Q: What does optB88-vdW//rev-vdW-DF2 give for NH3* → NH2* + H* on Mo(110) precovered with 8.9 Cl/nm² (slab area 1.12 × 10⁻¹⁴ cm² per cell) (remark: not checked against measurements; the layer rearranges into a higher form than its reference, and a lower one may exist)?
A: The ΔE of reaction with adsorbates at infinite separation is 0.12 eV.

Task: estimate the rev-vdW-DF2 result for cyclo[CH2CH2CH2CH2CH2CH2CHCH]* + * → cyclo[CH2CH2CH2CHCH2CH2CHCH]* + H* over Ru(0001) (remark: not checked against measurements).
Answer: ΔE of reaction with adsorbates at infinite separation -0.06 eV

Task: estimate the ωB97M-V//r2SCAN+rVV10 result for the reaction O-H* + Ru(EtCp)(dmpd) → O-Ru(dmpd)* + EtCpH (Ru(EtCp)(dmpd) = (2,4-dimethylpentadienyl)(ethylcyclopentadienyl)ruthenium) on amorphous SiO2 surface with an OH density of 4.1 nm⁻² (1.45 nm² of surface per supercell) (remark: not checked against measurements; one patch of a glass that a learned potential made; the slab has a lower form).
Answer: reaction energy from the separated reactants to the adsorbed products -0.09 eV, energy of the separated products relative to the separated reactants 1.26 eV and product desorption energy 1.34 eV

Q: What does rev-vdW-DF2 give for the reaction Ta(HN(CH3)2)(N(CH3)2)(NH2)* → Ta(N(CH3)2)(NH2)* + HN(CH3)2* on N-terminated ε-TaN(10-11) (remark: this method puts whole depositions too far uphill)?
A: The ΔE of reaction with adsorbates at infinite separation is -0.59 eV.

Task: estimate the optB88-vdW//r2SCAN+rVV10 result for the reaction Mo(C6H6)2 → C12H11Mo* + H* (by C-H scission) at a full inhibitor layer of acetylacetone (enol) (bound by Hacac → C5H7O2* + ½ H2; 2.7 per nm²) on clean W(110) surface (1.48 nm² of surface per supercell) (remark: not checked against measurements; a structure isn't fully relaxed).
Answer: reaction energy from the separated reactants to the adsorbed products 2.09 eV

Q: What does rev-vdW-DF2//r2SCAN+rVV10 give for the reaction PH2* → PH* + H* (decomposition of an adsorbed fragment; the group's H moves to a surface Si atom that is two bonds from its site, and its P atom bonds to a surface Ge atom that is two bonds from its site) at the two atoms of one dimer (Si-PH2 and Si-H) on Si0.5Ge0.5(001)-(2×1) at the Si in-plane lattice parameter (ε = −2.0%), otherwise clean (slab model with a 2.36 nm² lateral cell) (remark: not checked against measurements; one random arrangement of the alloy; the reference surface relaxed to a lower form)?
A: The ΔE_rxn, product at the best site found is -0.03 eV.

Task: estimate the rev-vdW-DF2//r2SCAN+rVV10 result for the etch step *HfF4 + *O + HF(g) + H2O(g) → *HfF4-F + *O-H + H2O(g) (HF splitting its H-F bond over HfF4 and O, with H2O as the proton's relay) on amorphous HfO2 with 6.7 F per nm² (at a site where one Hf atom starts bonded to O at 1.96, O at 2.03, O at 2.03, F at 2.16, F at 2.18, F at 2.25, F at 2.43 Å, 1.19 nm² cell) (remark: not checked against measurements; one patch of a glass that a learned potential made; one site of one small amorphous model; other bonds change too; the product isn't quite the equation's; the surface is metastable, as it has a lower form).
Answer: net reaction energy including product desorption, relative to the separated reactants -1.20 eV, reaction energy before product desorption, relative to the separated reactants -1.78 eV and desorption energy (E_des) of the gas-phase product 0.58 eV

Task: estimate the rev-vdW-DF2 result for the reaction Si(CH3)3(N(C(CH3)(NCH(CH3)2))(CH(CH3)2))* → Si(CH3)2(N(C(CH3)(NCH(CH3)2))(CH(CH3)2))* + CH3* on Cu(111) (remark: not checked against measurements).
Answer: ΔE of reaction with adsorbates at infinite separation 0.24 eV